crystal	space group	system	functional	remark	result
HfTiC	Cmmm, orthorhombic	-	r2SCAN meta-GGA	-	density of states within about 0.4 eV of the Fermi level 0.534 states/eV per atom
RhNi	P-6m2	-	WC	-	density of states within about 0.4 eV of the Fermi level 1.475 states/eV per atom; spin polarisation near the Fermi level -29.85 %; largest spin moment on one atom 0.871 μB
CoNiPt2	I4/mmm	-	DFT (PBE)	-	density of states within about 0.4 eV of the Fermi level 1.259 states/eV per atom; spin polarisation near the Fermi level -47.95 %; largest spin moment on one atom 1.958 μB
ζ-Nb₄C₃	-	-	RPBE	-	density of states within about 0.4 eV of the Fermi level 0.348 states/eV per atom
TiMoN2	P3m1	Sb substituting for Mo (site 1 of 2), 1 in 8	DFT (PBEsol)	-	density of states within about 0.4 eV of the Fermi level 0.475 states/eV per atom
NbWAl₆	Cmmm, orthorhombic	-	PBE+rVV10L	doubtful	density of states within about 0.4 eV of the Fermi level 0.344 states/eV per atom
Ge	Ia-3	Si substituting for Ge, 1 in 32	DFT (PBE)	-	density of states within about 0.4 eV of the Fermi level 0.211 states/eV per atom
Fe3Co2Al	P4/mmm	neutral C interstitial, 24-atom cell	revPBE	-	density of states within about 0.4 eV of the Fermi level 0.846 states/eV per atom; spin polarisation near the Fermi level -51.43 %; net spin moment of the cell 38.17 μB; largest spin moment on one atom 2.624 μB
PbSiGe₂	R3m, rhombohedral	P(Ge) (next to 1 Pb and 3 Si), 1/14 substitution	r²SCAN+SOC	-	density of states within about 0.4 eV of the Fermi level 0.208 states/eV per atom
PtGe₂	Pnnm, orthorhombic	(100) biaxial strain, ε_∥ = +1%	DFT (PBE)	-	density of states within about 0.4 eV of the Fermi level 0.399 states/eV per atom
Hf₂Zr₂N₃	R3m, rhombohedral	O(N) (next to 3 Hf and 3 Zr), (0001) biaxial strain ε_∥ = -0.8% (ordered-cell indexing), 1 of 12 sublattice sites	r2SCAN meta-GGA	doubtful: the average over energy may be far from the value at the Fermi level itself, and can even change the other way	density of states within about 0.4 eV of the Fermi level 0.404 states/eV per atom
Sc₄CuAgAl₂	P4/mmm, tetragonal	-	r2SCAN meta-GGA	-	density of states within about 0.4 eV of the Fermi level 0.666 states/eV per atom
Ta₂NbAl₉	C2/m, monoclinic	neutral V(Ta), supercell of 36 atoms	DFT-LDA	-	density of states within about 0.4 eV of the Fermi level 0.197 states/eV per atom
Ag	Fm-3m	neutral C interstitial, 27-atom cell	rev-vdW-DF2	doubtful	density of states within about 0.4 eV of the Fermi level 0.317 states/eV per atom
Fe₅ZnO₈	F4̄3m, cubic	-	DFT-LDA	-	density of states within about 0.4 eV of the Fermi level 0.486 states/eV per atom; spin polarisation near the Fermi level -38.16 %; largest spin moment on one atom 3.890 μB
HfZr₅N₆	P6̄m2, hexagonal	C(N) (site 1 of 3), 5.56% C doping	r2SCAN meta-GGA	-	density of states within about 0.4 eV of the Fermi level 0.250 states/eV per atom
MnP-type NiGe	-	-	r2SCAN meta-GGA	-	density of states within about 0.4 eV of the Fermi level 0.311 states/eV per atom
La₄AlFe₃O₁₂	Im3̄m, cubic	-	DFT (PBE)	-	density of states within about 0.4 eV of the Fermi level 0.408 states/eV per atom; spin polarisation near the Fermi level -46.98 %; largest spin moment on one atom 2.706 μB
NbHfTe₄	P6̄m2, hexagonal	neutral Hf(Nb), supercell of 24 atoms	r²SCAN+rVV10	-	density of states within about 0.4 eV of the Fermi level 0.459 states/eV per atom
Ti₃Ta₃Al₂C₄	P3m1, trigonal	Hf(Ti) (site 2 of 3), 11.1% Hf doping	rVV10	-	density of states within about 0.4 eV of the Fermi level 0.317 states/eV per atom
TiMoSSe3	P3m1	neutral Ti vacancy (next to 6 Se), 36-atom cell	PBE+D3(BJ)	-	density of states within about 0.4 eV of the Fermi level 0.303 states/eV per atom
Al₂Cu	P3̄m1, trigonal	B(Al), 1/18 substitution	DFT (PBE)	-	density of states within about 0.4 eV of the Fermi level 0.282 states/eV per atom
TaMoS₄	P6̄m2, hexagonal	(0001) biaxial strain, ε_∥ = -1%	DFT-LDA	doubtful	density of states within about 0.4 eV of the Fermi level 0.330 states/eV per atom
NbWSe4	P-6m2	As substituting for Se (next to 3 Nb), 1 in 16	rVV10	-	density of states within about 0.4 eV of the Fermi level 0.446 states/eV per atom